Computed values

With rev-vdW-DF2, we obtain for an ordered monolayer of the thiol C11H22S (R-SH → RS* + ½ H2, R = undec-10-enyl) on clean Ir(111) (molecular coverage 4.49 nm⁻², 2 per periodic cell) (remark: not checked against measurements; a thicker slab probably binds a little more strongly) a reaction energy per molecule (from the uncoated surface and the gas, negative if favourable) of -2.57 eV and a reaction energy per area (from the uncoated surface and the gas, negative if favourable) of -11.5 eV/nm².

Calculations on SnS-type SnSiTe$_2$ monolayer, SiTe side up and SnTe side down (after relaxation of an initially polar structure) with PBEsol with spin-orbit coupling (remark: not checked against measurements; another form is lower than the polar one) yield a theoretical band gap of 0.44 eV.

Calculations on NH$_3$-mediated Si–N bond cleavage in the Si(OH)$_3$-NH$_2$ cluster model of SiN_x in water (associative pathway, 3 additional explicit waters, etchant concentration 1 mol/L) with ωB97M-V/C-PCM//B3LYP-D4 (remark: this method missed its lab check) yield a Gibbs energy of the reactant complex relative to the separated reactants (25 °C) of 12.9 kJ/mol, a Gibbs energy of the first transition state relative to the separated reactants (Si-N forms, 25 °C) of 59.2 kJ/mol, a Gibbs energy of the intermediate relative to the separated reactants (adduct, 25 °C) of 46.0 kJ/mol, a Gibbs energy of the second transition state relative to the separated reactants (Si-N breaks, 25 °C) of 58.4 kJ/mol and a Gibbs energy of the product complex relative to the separated reactants (25 °C) of 4.4 kJ/mol.

Calculations on a Mg dopant on an In site in ZnInGaO$_4$ in R3m (ordered model, q = +1, n$_{def}$ = 1×10²⁰ cm⁻³, without phonon-carrier scattering) with HSE06 (partly with r2SCAN force constants) + T-matrix and Boltzmann transport (remark: the same calculation in r2SCAN missed its lab check on dopants that give free carriers; the defect's scattering is probably a little low; the real, disordered material conducts heat much less well) yield a mean phonon-defect scattering rate (0.5 THz) of 0.054 ns⁻¹ and a mean phonon-defect scattering rate (2 THz) of 15 ns⁻¹.

Calculations on the aqueous cleavage of the Si-Si bond of SiH2-SiH2 in the ring SiH2(SiH2)4 (a cluster model of amorphous silicon) by water (neat H₂O, direct path not via an adduct, 3 added explicit H₂O) with PBE0-D3(BJ)/SMD//B3LYP-D4 (remark: this method missed its lab check) yield a Gibbs energy barrier at 25 °C (largest rise from the reactants or any minimum reached first) of 111.9 kJ/mol and a log10 of the Eyring rate per bond in s⁻¹ (25 °C, in pure water) of -6.8.

Calculations on gaseous Co(OH) (name: hydroxocobalt) with binary-encounter-Bethe (BEB) theory on Hartree-Fock orbitals with an ωB97M-V threshold (remark: not checked against measurements; its ionization threshold is unsure; spin-contaminated) yield an electron-impact ionization rate coefficient (Maxwellian electrons, kT = 2 eV) of 4e-16 m³/s.

With HSE06 on r2SCAN geometries, we obtain for an O atom (bonded to 1 In and 2 Ga; 3.73 Å from the defect) at interstitial H (charge -1; as a hydroxyl; nearest metals Ga at 2.4 Å, Zn at 2.5 Å, Ga at 2.8 Å, In at 2.8 Å and Zn at 3.0 Å) in amorphous multicomponent oxide with In, Ga and Zn cations in a mole ratio of 1:4:1 (remark: such values missed their lab check; a learned potential made the glass; metals trap two of the electrons, and in HSE06 such forms are almost never as stable as charge +1) a quadrupole coupling C_Q of ¹⁷O of 5.48 MHz.

With HISS, we obtain for a Fe dopant on a Hf site in ordered Hf$_{0.5}$Zr$_{0.5}$O$_2$ in Pc (net spin moment: 5 μB for charge -1, 4 μB for charge -2) (remark: this method missed its lab check) a transition level above valence band (-1/-2) of 3.65 eV and a transition level below conduction band (-1/-2) of 2.85 eV.

With rev-vdW-DF2, we obtain for the dissociation of CH$_3$* into CH$_2$* and H* on the Si-terminated NiSi$_2$(111) surface precovered with 15.6 Si atoms/nm² (A = 1.15 nm²) (remark: this method missed its lab check on clean surfaces' barriers; the barrier may be too high, as the path starts above the reactants' lowest state; the surface itself rearranges) an energy of the transition state less that on the clean surface, both relative to the gas of 0.28 eV.

With r²SCAN, we obtain for Nb on Al's site in InAlP2 in P-4m2 a distance from the Nb atom to its nearest neighbour, P (charge +1) of 2.44 Å, a displacement of the Nb atom from the lattice site (charge +1) of 0.01 Å, a distance from the Nb atom to its nearest neighbour, P (charge 0) of 2.47 Å, a displacement of the Nb atom from the lattice site (charge 0) of 0.01 Å, a distance from the Nb atom to its nearest neighbour, P (charge -1) of 2.49 Å and a displacement of the Nb atom from the lattice site (charge -1) of 0.13 Å.

With RPBE on r2SCAN geometries, we obtain for Na diffusion via vacancies in Ti$_2$N in P4$_2$/mnm (occupying the Ti lattice site, associated with a missing Ti atom) (remark: not checked against measurements; activation energies built on it missed their lab check) a migration barrier (along [001]) of 2.24 eV, a upper bound on the migration barrier (in all three dimensions) of 2.49 eV and a top of the highest hop in which the guest moves (above the lowest guest-vacancy pair) of 0.78 eV.

With HSE, we obtain for a Ni dopant on an In site in zinc blende InP (net spin moment: 3 μB for charge 0, 2 μB for charge -1) a mass-weighted displacement ΔQ between the charge states (0/-1) of 2.15 amu^½ Å and a largest displacement of an atom between the charge states (0/-1) of 0.16 Å.

With r²SCAN, we obtain for RuAl(110)/SiO$_2$(0001) coincidence interface (α-quartz, O-terminated), Ru on Al site (antisite defect on the most compressed Al site, one antisite atom per 1.26 nm² of interface, 10:6 surface-cell coincidence, in-plane rotation of 0°, in-plane strains of 1.1% and -1% in SiO$_2$) (remark: not checked against measurements; an idealized interface, with no sites tried inside the SiO2; the partner has distorted; the host has moments that may be an artifact; the interface was relaxed in a higher electronic state) a segregation energy from a substitutional site in bulk RuAl (negative if bound) of 0.84 eV.

With HSE, we obtain for the Hf–P complex (Hf$_\text{Si}$–P$_\text{Si}$) in α-quartz SiO$_2$ (charge 0, spin 1/2, about C1 symmetry, nucleus: O with 1 P at 1.58 Å and 1 Hf at 1.98 Å, 1.58 Å from the atom with the most spin) (remark: this charge is never the stable one) a principal ¹⁷O hyperfine value (smallest in size) of -7.96 MHz, a principal ¹⁷O hyperfine value (middle in size) of -8.27 MHz, a principal ¹⁷O hyperfine value (largest in size) of -18.0 MHz and a core-polarization part of the isotropic ¹⁷O hyperfine coupling of 1.93 MHz.

Calculations on an O atom (bonded to 4 Zn; 3.81 Å from the defect) at an O vacancy (charge 0; the missing O was bonded to 2 In and 2 Zn; nearest metals Zn at 1.8 Å, In at 2.2 Å, In at 2.2 Å, Zn at 2.4 Å and Zn at 3.1 Å) in amorphous In-Zn oxide (In:Zn = 1:3) with r²SCAN (remark: not checked against measurements; a learned potential made the glass; it may ionize in a larger cell; with the core hole its sign may differ) yield an initial-state O 1s binding-energy shift (relative to its element's mean in the defect-free film) of 0.18 eV and an initial-state O 1s binding-energy shift (relative to the same atom without the defect) of 0.07 eV.

Calculations on a Zn atom (with a share of the trapped electrons; neighbours O at 1.95, 1.96 and 2.01 Å; nearest metal In at 2.77 Å; 2.07 Å from the defect) at an O vacancy (charge 0; the missing O was bonded to 2 In and 2 Zn; nearest metals In at 1.7 Å, Zn at 1.9 Å, Zn at 2.1 Å, In at 2.9 Å and Zn at 3.2 Å) in a-InZnO (In:Zn = 1:5) with LAK on r2SCAN geometries (remark: such values missed their lab check; a learned potential made the glass; it may ionize in a larger cell) yield a quadrupole coupling C_Q of ⁶⁷Zn of 12.2 MHz and a field-gradient asymmetry η of 0.39.

With LAK on r2SCAN geometries, we obtain for a Ga atom (bonded to 4 O at 1.83 to 1.89 Å) (the lower in coupling of 2 such) in amorphous multicomponent oxide with In, Ga and Zn cations in a mole ratio of 2:3:1 (defect-free, melt-quenched sample 7) (remark: such values missed their lab check; a learned potential made the glass) a quadrupole coupling C_Q of ⁷¹Ga of 16.4 MHz.

With r2SCAN+rVV10 on r2SCAN geometries, we obtain for one impact of a neutral 25 eV He atom on clean W(100) (incidence along the surface normal, lateral distance 1.63 Å to an W at the top and 1.06 Å to an W 1.5 Å below the top, slab temperature 0 K, at peak projectile force) (remark: not checked against measurements; one trajectory, not a mean) a potential energy (relative to the slab at rest and the projectile far away) of 22.31 eV.

With HSE06 on r2SCAN geometries, we obtain for an excess Co atom in BPSG with B:P:Si = 3:2:14 (charge state q = +1, arithmetic mean over cells) (remark: not checked against measurements; the glass is a bond-switching model) a barrier to migrate 10 Å from its lowest site of 1.77 eV.

Calculations on the band of the Si-H stretch of SiH bonded to Ge and two Si (one mode per cell) at the reacting site after the step GeH4(g) → GeH3* + H* (at two bonded surface atoms (bare Ge and bare Ge)) on otherwise H-covered Si(110) (1.3 nm² cell) with r2SCAN+rVV10 (remark: not checked against measurements; the product may have lower forms) yield an infrared intensity (per cell, field normal to the surface) of 9.1 km/mol.

Calculations on an O atom (bonded to 1 Ga and 3 Zn; to 1 Ga and 2 Zn without the defect; 3.43 Å from the defect) at an O vacancy (charge 0; the missing O was bonded to 4 Zn; nearest metals Zn at 1.7 Å, Zn at 1.8 Å, Zn at 2.0 Å, Zn at 3.1 Å and Zn at 3.3 Å) in a-GaZnO (Ga:Zn = 1:2) with LAK on r2SCAN geometries (remark: such values missed their lab check; a learned potential made the glass; the sign means little, as η is near 1) yield a quadrupole coupling C_Q of ¹⁷O of -4.17 MHz.

With r²SCAN, we obtain for an O atom (bonded to 3 In and 1 Ga; 3.44 Å from the defect) at an O vacancy (charge 0; the missing O was bonded to 1 In, 1 Ga and 1 Zn; nearest metals Ga at 1.6 Å, In at 1.6 Å, Zn at 2.0 Å, In at 3.3 Å and Zn at 3.4 Å) in amorphous multicomponent oxide with In, Ga and Zn cations in a mole ratio of 2:1:2 (remark: not checked against measurements; a learned potential made the glass; with the core hole its sign may differ) an initial-state O 1s binding-energy shift (relative to its element's mean in the defect-free film) of 0.16 eV and an initial-state O 1s binding-energy shift (relative to the same atom without the defect) of 0.15 eV.

With PBEsol on r2SCAN geometries, we obtain for Ti diffusion via vacancies in Mo$_3$Al in Pm$\bar{3}$n (substitutional on the Mo site, paired with a Mo vacancy, chemical potentials limited by the elemental phases or spontaneous vacancy formation, competing compounds neglected) (remark: the same calculation in r2SCAN missed its lab check; an upper bound; diffusion in real samples may be far faster) an activation energy of diffusion with equilibrium vacancies (Mo-rich) of 6.76 eV and an activation energy of diffusion with equilibrium vacancies (Al-rich) of 6.44 eV.

With harmonic transition-state theory on optB88-vdW//rev-vdW-DF2, we obtain for NiCl$_2$* → NiCl* + Cl* on Al-precovered Al/Ni-terminated NiAl(110) (12.8 Al/nm²) (A = 0.94 nm²) (remark: the same calculation in rev-vdW-DF2 missed its lab check on clean surfaces' barriers; the surface itself rearranges) a log10 of the backward rate constant in s⁻¹ (300 °C, per site at unit coverages) of 7.6.